Within r2SCAN meta-GGA, the (111) MoCo₃ surface (space group #221) (t_film = 8.2 Å) (remark: doubtful) is found to have a near-Fermi-level density of states (DOS, window half-width ≈ 0.2 eV) of 0.745 states/eV per atom, a spin polarisation near the Fermi level of -51.68 % and a maximum local spin moment of 1.048 μ_B. Within GGA-PBE, the (100) ordered Ba₀.₈Sr₀.₂ surface (space group #87) (t_film = 5.4 Å) is found to have a near-Fermi-level density of states (DOS, window half-width ≈ 0.2 eV) of 0.944 states/eV per atom. Within DFT-LDA, the (010) TiGeSi surface (space group #43) (t_film = 6.4 Å) is found to have a near-Fermi-level density of states (DOS, window half-width ≈ 0.2 eV) of 0.994 states/eV per atom. Within GGA-PBEsol, the (111) AuBi₂ surface (space group #225) (t_film = 4.1 Å) is found to have a near-Fermi-level density of states (DOS, window half-width ≈ 0.2 eV) of 0.632 states/eV per atom. Within PBE+D3, the (112̄0) GeSi₃C₃Sn surface (space group #156) (t_film = 6.7 Å) is found to have a near-Fermi-level density of states (DOS, window half-width ≈ 0.2 eV) of 0.275 states/eV per atom. Within r2SCAN meta-GGA, the (11-20) surface of BaSn5 (space group P6/mmm) (10.7 Å film) (remark: doubtful) is found to have a near-Fermi-level density of states (DOS, window half-width ≈ 0.2 eV) of 0.389 states/eV per atom. the (0001) Mn₃Ir surface (space group #194) (t_film = 8.0 Å) was studied in GGA-PBE (remark: doubtful), where its near-Fermi-level density of states (DOS, window half-width ≈ 0.2 eV) equals 1.173 states/eV per atom. Within LDA+SOC, the (111) AuCu3-type ScIn₃ surface (space group #221) (t_film = 7.7 Å) (remark: doubtful) is found to have a near-Fermi-level density of states (DOS, window half-width ≈ 0.2 eV) of 0.695 states/eV per atom. A slab cut parallel to the (111) plane of tantalum (roughly 10 Å in thickness, outermost Ta sites occupied by Ti) was studied in GGA-PBE, where its near-Fermi-level density of states (DOS, window half-width ≈ 0.2 eV) equals 1.434 states/eV per atom. Within GGA-PBEsol, AgInCuSn (space group #31) is found to have a near-Fermi-level density of states (DOS, window half-width ≈ 0.2 eV) of 0.357 states/eV per atom. the (112̄0) HfWC surface (space group #156) (t_film = 4.6 Å) was studied in r2SCAN meta-GGA, where its near-Fermi-level density of states (DOS, window half-width ≈ 0.2 eV) equals 0.473 states/eV per atom. the (101) ditantalum silicide surface (space group #140) (t_film = 9.7 Å) was studied in PW91, where its near-Fermi-level density of states (DOS, window half-width ≈ 0.2 eV) equals 0.825 states/eV per atom.